Computed values

Calculations on (2,4-dimethylpentadienyl)(ethylcyclopentadienyl)ruthenium adsorbed on amorphous HfO2 with 6.7 OH per nm² (1.19 nm² cell) with r2SCAN+rVV10 (remark: one patch of a glass that a learned potential made) yield a closest approach of the molecule's H to any surface Hf atom of 2.81 Å and a Bader charge of the adsorbate of 0.04 e.